Simulation summary

Formula, Symmetry, Case, Theory, Result
Cs2PdAu2 intermetallic, Cmce, "(010)-oriented surface, slab: large", r²SCAN+rVV10, ΔE_ads(OH) with the XC functional of this run -0.97 eV
Na6O8Ti, P21/m, -, DFT-r2SCAN, shear modulus 17 GPa; Young's modulus 44 GPa
Cd2Mg2S3Te (100), Pmn21, -, r²SCAN+rVV10, surface energy 0.54 J m-2
Ba6CuO24Sn8Sr, Pmm2, -, r²SCANh, crystallographic density D_x 6.90 g/cc; energy relative to competing phases 50 meV/atom